Calculated properties

* amorphous InGaZnO4, In atom (bonded to 5 O at 2.12 to 2.20 Å), defect-free, quenched sample 3: r2SCAN with semicore states (remark: such values missed their lab check, which had only other elements; a learned potential made the glass) ¹¹⁵In quadrupolar coupling constant C_Q 241 MHz
* amorphous phase of In-Ga-Zn-O with 2:1:1 cation stoichiometry, In atom (bonded to 5 O; to 6 O without the defect; 2.07 Å from the defect) at an O vacancy (charge 0; the missing O was bonded to 1 In, 1 Ga and 1 Zn; nearest metals Zn at 1.5 Å, Ga at 1.7 Å, In at 2.1 Å, Ga at 2.9 Å and Zn at 3.5 Å): LAK on r2SCAN geometries (remark: such values missed their lab check, which had only other elements; a learned potential made the glass; the sign means little, as η is near 1) ¹¹⁵In quadrupolar coupling constant C_Q -195 MHz
* a-InZnO (In:Zn = 1:1), In atom (bonded to 6 O at 2.11 to 2.23 Å), non-defective cell, melt-quench realization 3: HSE06 on r2SCAN geometries (remark: such values missed their lab check, which had only other elements; a learned potential made the glass; the sign means little, as η is near 1) ¹¹⁵In quadrupolar coupling constant C_Q -127 MHz
* amorphous In2O3, In atom (bonded to 6 O; to 5 O without the defect; 3.00 Å from the defect) at interstitial H (charge -1; as a hydroxyl; nearest metals In at 2.7 Å, In at 2.7 Å, In at 2.8 Å, In at 3.0 Å and In at 3.1 Å): HSE06 on r2SCAN geometries (remark: such values missed their lab check, which had only other elements; a learned potential made the glass; it may ionize in a larger cell; metals trap two of the electrons, and in HSE06 such forms are almost never as stable as charge +1; the sign means little, as η is near 1) ¹¹⁵In quadrupolar coupling constant C_Q -247 MHz
* a-InGaO (In:Ga = 1:1), In atom (bonded to 6 O at 2.06 to 2.40 Å), non-defective cell, melt-quench realization 2: LAK on r2SCAN geometries (remark: such values missed their lab check, which had only other elements; a learned potential made the glass) ¹¹⁵In quadrupolar coupling constant C_Q 250 MHz
* a-InGaO (In:Ga = 3:1), In atom (bonded to 6 O; 2.76 Å from the defect) at interstitial H (charge -1; as a hydroxyl; nearest metals In at 2.6 Å, In at 2.8 Å, In at 2.8 Å, In at 2.9 Å and Ga at 3.0 Å): HSE06 on r2SCAN geometries (remark: such values missed their lab check, which had only other elements; a learned potential made the glass; the structure isn't a minimum in HSE06; it may ionize in a larger cell; metals trap two of the electrons, and in HSE06 such forms are almost never as stable as charge +1; includes a lasting rearrangement of the glass) ¹¹⁵In quadrupolar coupling constant C_Q -165 MHz
* amorphous In-Ga-Zn oxide (In:Ga:Zn = 5:1:6), In atom (bonded to 6 O; 2.72 Å from the defect) at interstitial H (charge -1; as a hydroxyl; nearest metals Zn at 2.4 Å, Zn at 2.5 Å, In at 2.7 Å, Zn at 2.9 Å and Zn at 3.3 Å): LAK on r2SCAN geometries (remark: such values missed their lab check, which had only other elements; a learned potential made the glass; it may ionize in a larger cell; metals trap two of the electrons, and in HSE06 such forms are almost never as stable as charge +1) ¹¹⁵In quadrupolar coupling constant C_Q -142 MHz
* amorphous phase of In-Ga-Zn-O with 1:1:4 cation stoichiometry, In atom (bonded to 6 O at 2.06 to 2.34 Å), non-defective cell, melt-quench realization 4: r2SCAN with semicore states (remark: such values missed their lab check, which had only other elements; a learned potential made the glass) ¹¹⁵In quadrupolar coupling constant C_Q -273 MHz
* amorphous In-Ga-Zn oxide (In:Ga:Zn = 5:1:3), In atom (bonded to 5 O; 2.60 Å from the defect) at interstitial H (charge +1; as a hydroxyl; nearest metals In at 2.6 Å, Zn at 2.6 Å, In at 2.6 Å, In at 2.6 Å and In at 2.7 Å): HSE06 on r2SCAN geometries (remark: such values missed their lab check, which had only other elements; a learned potential made the glass) ¹¹⁵In quadrupolar coupling constant C_Q -189 MHz
* a-InZnO (In:Zn = 5:1), In atom (bonded to 5 O and 1 H; to 5 O without the defect; 2.00 Å from the defect) at an O vacancy holding one H (charge +1; as H on metal; the missing O was bonded to 4 In; nearest metals In at 2.2 Å, In at 2.3 Å, In at 2.5 Å, In at 2.7 Å and Zn at 2.9 Å): LAK on r2SCAN geometries (remark: such values missed their lab check, which had only other elements; a learned potential made the glass) ¹¹⁵In quadrupolar coupling constant C_Q -61 MHz
* amorphous In-Ga-Zn oxide (In:Ga:Zn = 3:1:2), In atom (bonded to 6 O; to 5 O without the defect; 2.66 Å from the defect) at interstitial H (charge -1; as a hydroxyl; nearest metals Zn at 2.2 Å, In at 2.4 Å, In at 2.6 Å, In at 2.7 Å and Ga at 3.0 Å): r2SCAN (remark: such values missed their lab check, which had only other elements; a learned potential made the glass; metals trap two of the electrons, and in HSE06 such forms are almost never as stable as charge +1) ¹¹⁵In quadrupolar coupling constant C_Q 163 MHz, EFG asymmetry parameter η 0.15
* amorphous In-Ga-Zn oxide (In:Ga:Zn = 1:3:2), In atom (bonded to 6 O; 2.32 Å from the defect) at an O vacancy (charge +2; the missing O was bonded to 1 In and 3 Ga; nearest metals Ga at 2.2 Å, In at 2.3 Å, Ga at 2.5 Å, Ga at 2.6 Å and Ga at 3.0 Å): r2SCAN (remark: such values missed their lab check, which had only other elements; a learned potential made the glass) ¹¹⁵In quadrupolar coupling constant C_Q -79 MHz, EFG asymmetry parameter η 0.58
* amorphous phase of In-Ga-Zn-O with 3:1:1 cation stoichiometry, In atom (bonded to 5 O; 3.86 Å from the defect) at an O vacancy holding two H (charge +2; as one H on metal and a hydroxyl; the missing O was bonded to 3 In; nearest metals In at 1.8 Å, In at 2.5 Å, In at 2.7 Å, Zn at 3.3 Å and In at 3.5 Å): LAK on r2SCAN geometries (remark: such values missed their lab check, which had only other elements; a learned potential made the glass; the sign means little, as η is near 1) ¹¹⁵In quadrupolar coupling constant C_Q 95 MHz
* amorphous phase of In-Ga-Zn-O with 4:1:1 cation stoichiometry, In atom (bonded to 6 O; 3.27 Å from the defect) at interstitial H (charge +1; as a hydroxyl; nearest metals Ga at 2.5 Å, In at 2.5 Å, In at 2.5 Å, Zn at 2.7 Å and In at 3.3 Å): r2SCAN (remark: such values missed their lab check, which had only other elements; a learned potential made the glass) ¹¹⁵In quadrupolar coupling constant C_Q -138 MHz, EFG asymmetry parameter η 0.09
* amorphous In-Ga-Zn oxide (In:Ga:Zn = 4:2:3), In atom (bonded to 6 O; 3.13 Å from the defect) at interstitial H (charge -1; as a hydroxyl; nearest metals Zn at 2.3 Å, Zn at 2.3 Å, Zn at 2.5 Å, In at 2.7 Å and In at 3.1 Å): r2SCAN (remark: such values missed their lab check, which had only other elements; a learned potential made the glass; it may ionize in a larger cell; metals trap two of the electrons, and in HSE06 such forms are almost never as stable as charge +1) ¹¹⁵In quadrupolar coupling constant C_Q 217 MHz, EFG asymmetry parameter η 0.29
* amorphous phase of In-Ga-Zn-O with 1:4:1 cation stoichiometry, In atom (bonded to 5 O; 3.06 Å from the defect) at interstitial H (charge +1; as a hydroxyl; nearest metals Ga at 2.4 Å, Ga at 2.5 Å, Ga at 2.6 Å, Ga at 2.6 Å and In at 2.7 Å): r2SCAN (remark: such values missed their lab check, which had only other elements; a learned potential made the glass) ¹¹⁵In quadrupolar coupling constant C_Q -355 MHz, EFG asymmetry parameter η 0.60